Calculated properties

HfZrSe4 (C2/m), sheet, 1 layer by PBE+D3(BJ) -> cleavage energy 0.44 J m-2
LaB12Pb (P4/mmm), neutral B vacancy (site 2 of 3), 28-atom cell by DFT (LDA) -> mean density of states in a window of roughly ±0.4 eV centred on E_F 0.145 states/eV per atom
H2Zn4AsPO10 (P1) by MACE-MPA-0 (machine-learned potential) -> volume per atom 11.9 Å³/atom
YNbO4 (No. 4), (001) facet, 15.8-Å-thick slab by DFT-PBEsol (remark: doubtful) -> electron affinity (EA) 1.15 eV
GeAlAsSe (P4/mmm) by optB88-vdW (remark: doubtful: it includes the strain energy of another functional's geometry) -> formation enthalpy -0.26 eV/atom
rock-salt SnP (No. 225) by DFT-PBE (remark: doubtful) -> mean density of states in a window of roughly ±0.4 eV centred on E_F 0.330 states/eV per atom
Ca3SSe2 (No. 187), (11-20) facet, 10.2-Å-thick slab by revPBE+D3(BJ) -> electron affinity (EA) 2.27 eV
NiCuSb2 (No. 164), (11-20) facet, 6.1-Å-thick slab by DFT-r2SCAN -> mean density of states in a window of roughly ±0.2 eV centred on E_F 0.490 states/eV per atom
Sn2SSe (No. 38), 2D sheet, 1 ML by r²SCAN+rVV10 -> mean NN distance 2.611 angstrom, vertical distance between the top and bottom atoms 2.874 angstrom, lattice parameter a 4.178 angstrom
LiAg3 (I4/mmm), (100) surface, 3.9 Å film by DFT (LDA) -> E_vac − E_F 4.36 eV
Ge2HfN4 (No. 9) by DFT-PBEsol -> lattice parameter a 6.431 angstrom, b-axis lattice constant 9.906 angstrom, unit-cell parameter c 5.849 angstrom
MgCdCl4 (No. 12), 2D sheet, 2 layers thick by DFT-HSE06 -> calculated band gap E_g 5.53 eV